SrMgZn2Ge2 (P-3m1); HSE06 hybrid DFT; density of states within about 0.2 eV of the Fermi level 0.099 states/eV per atom
Zr2PtGe, (010)-oriented slab, with a thickness of about 8 Å, orientation given in the ordered crystal's own axes; DFT (PBEsol); density of states within about 0.2 eV of the Fermi level 0.781 states/eV per atom
PdAu3Sn6 (P3m1), (11-20) surface, 4.5 Å film; DFT (PBEsol); density of states within about 0.2 eV of the Fermi level 0.585 states/eV per atom
Sr2PdAg (P21/m); r2SCAN meta-GGA; density of states within about 0.2 eV of the Fermi level 0.466 states/eV per atom
Sr2RuGa3(10-10) (P63/mmc), film thickness 5.0 Å; r2SCAN meta-GGA; density of states within about 0.2 eV of the Fermi level 0.733 states/eV per atom
Be2Hf (P6/mmm); r2SCAN+SOC; density of states within about 0.2 eV of the Fermi level 0.490 states/eV per atom; mean Fermi velocity 5.483 10⁵ m/s
Sc3Zn4Al2 (C2/m); N12; density of states within about 0.2 eV of the Fermi level 0.713 states/eV per atom
MgZrNi2, (010)-oriented slab, thickness: approx. 10 Å, indexing: ordered cell, substitution: Cd for outermost Mg; HSE06 hybrid DFT; density of states within about 0.2 eV of the Fermi level 0.553 states/eV per atom
CoNiAs (F-43m), (110) surface, 5.7 Å film; HSE03; density of states within about 0.2 eV of the Fermi level 0.377 states/eV per atom
SrCoRuGe2 (I-4m2); DFT (PBEsol); density of states within about 0.2 eV of the Fermi level 0.521 states/eV per atom; shear modulus (Hill average) 57.95 GPa; Young's modulus (Hill average) 143.5 GPa; elastic constant C11 179.5 GPa; elastic constant C12 70.20 GPa; elastic constant C13 58.33 GPa
LaPdCuSn2 (P4/nmm); r2SCAN meta-GGA; density of states within about 0.2 eV of the Fermi level 0.409 states/eV per atom
CaCoMnGe2 (I-4m2); PBEsol+SOC; density of states within about 0.2 eV of the Fermi level 0.514 states/eV per atom; largest spin moment on one atom 2.413 μB; largest orbital moment on one atom, in size 0.022 μB